Formula  Space group  Case  Method  Remark  Result
the reaction 5 MoO2Br2(g) + 8 SiHCl3(g) + 18 H2(g) → Mo5Si3(s) + 5 SiBr2(g) + 24 HCl(g) + 10 H2O(g)  -  -  ωB97M(2) with measured sublimation enthalpies and rev-vdW-DF2's formation energy of the solid  the same calculation in ωB97M-V missed its lab check  reaction enthalpy at 298 K 15.22 eV
Al(C2H5)I2 adsorbed on the Al/Cu-terminated (001) surface of η2-CuAl, indexed with b < c < a  -  -  optB88-vdW//rev-vdW-DF2  the same calculation in rev-vdW-DF2 missed its lab check on binding energies  harmonic free energy of adsorption at 10 Pa (200 °C) -1.01 eV; harmonic free energy of adsorption at 10 Pa (300 °C) -0.73 eV; harmonic free energy of adsorption at 10 Pa (400 °C) -0.45 eV
monoclinic HfO2 (-111) surface after fluorination (18.3 × 10¹⁴ F atoms/cm²)  -  C atom (bonded to 2 H, C and Zn; C-C 1.53 Å, C-Zn 1.96 Å) of intact adsorbed ZnEt2, adsorbate coverage of 0.76 per nm²  HSE06 ΔSCF on r2SCAN+rVV10 geometries  not checked against measurements; the surface is metastable, as it has a lower form; a bond of the surface opens  core-level C 1s binding-energy shift (relative to C bonded to 2 H, C and Zn in gaseous ZnEt2) 0.21 eV
cobalt diffusing through bulk rhodium  -  -  RPBE  the same calculation in r2SCAN missed its lab check  migration barrier of the pair of substitutional Co and a vacancy on Rh sites 1.52 eV
unsupported 16-cation-layer (011) slab cleaved from ferroelectric o-Hf0.5Zr0.5O2 (Pca21)  -  polar axis: c, ordering: alternate Hf and Zr planes, adsorbates: none  r2SCAN on r2SCAN+rVV10 geometries  not checked against measurements; unsure, as the film's gap is nearly or fully closed in r2SCAN+rVV10; it may have no barrier to the lower form; only metastable  vacuum level at the polarization's positive face minus that at its negative face -4.38 eV
amorphous Si3N4 with 4.3 F and 4.3 NH per nm²  -  etch step (*N)SiF3 + Cl(g) → *N• + SiClF3(g) (Cl• breaking the last Si-N back bond, from the Si side; once the site has reacted with 2 HF), at a site where one Si atom starts bonded to F at 1.57, F at 1.58, F at 1.58, N at 1.67 Å, 1.16 nm² cell  r2SCAN+rVV10  one patch of a glass that a learned potential made; one site of one small amorphous model; the surface is metastable, as it has a lower form  Si-Cl distance at the transition state (a bond that the reaction forms) 2.01 Å; Si-N distance at the transition state (a bond that the reaction breaks) 2.63 Å; lower bound on the transition state's imaginary frequency 36 cm-1
monoclinic ZrO2  P21/c, No. 14  complex formed by a Si dopant on a Zr site and a N dopant on an O site, most stable geometry for each charge state  r²SCAN  not checked against measurements  transition level above valence band (+3/+2) 1.32 eV; pressure coefficient of the transition level's height above the valence band (+3/+2) 32 meV/GPa; pressure coefficient of the transition level's depth below the conduction band (+3/+2) -31 meV/GPa
bare TiN(100) facet  -  reaction Ta(NtBu)(NEt2)3 → Ta(NtBu)(NEt2)2* + NEt2* (dissociative adsorption), in-plane supercell area 1.16 nm²  rev-vdW-DF2//r2SCAN+rVV10  r2SCAN+rVV10 missed its lab check on barriers; crowded by its periodic images  activation barrier (from the adsorbed state) 1.49 eV; transition-state energy (relative to the separated reactants) -0.81 eV; reverse barrier 0.88 eV; overall barrier (largest rise from any state to a later one) 1.49 eV
the aqueous equilibrium [WO(OH)3(H2O)2] + C2H2O4 ⇌ [WO(C2O4)(OH)(H2O)2] + 2 H2O  -  ligand, in any protonation state: oxalate  r2SCAN-D4/SMD//B3LYP-D4 with no outer waters  not checked against measurements, and ωB97M-V/SMD's mean absolute error on binding constants is 9.3 log units  log10 of the equilibrium constant at 25 °C 9.5
adsorbed Al(CH3)2Cl splitting into adsorbed Al(CH3)Cl and CH3 on Al/Ni-terminated NiAl(110) predosed with 1.2 iPr-dad per nm²  -  1.64 nm² cell, iPr-dad: 1,4-diisopropyl-1,4-diazabutadiene  harmonic transition-state theory on r2SCAN+rVV10//rev-vdW-DF2  the same calculation in rev-vdW-DF2 missed its lab check on clean surfaces' barriers; may be too fast, as any rise to the separated fragments isn't counted  log10 of the forward rate constant in s⁻¹ (200 °C) 8.8; log10 of the forward rate constant in s⁻¹ (300 °C) 9.4; log10 of the forward rate constant in s⁻¹ (400 °C) 9.9; log10 of the reaction probability per collision from the gas (300 °C, if the layer doesn't block it) 0.0
(01-12) surface of InF3  -  ligand transfer F* + AlCl(CH3)2 → CH3* + AlFCl(CH3), which hands CH3 to a top In atom (originally bonded to 6 F; already with 2 CH3 in place of as many F), 1.17 nm² slab cell  r2SCAN+rVV10  not checked against measurements  adsorption energy before reaction (negative if bound) -2.64 eV
Si(100)-(2×1), with one F on each dimer atom  -  etch step (*Si)2(*SiF)SiF → the surface without it + SiF2(g) (SiF2 leaving, with its neighbour's F; doped with As; As in place of a subsurface Si, two bonds from the site), 1.18 nm² cell  r2SCAN+rVV10  a state is metallic, and so sensitive to the k-mesh; its k-points omit Γ, so the gap may be too wide  theoretical gap of the thin slab with its surface states (before the step) 0.00 eV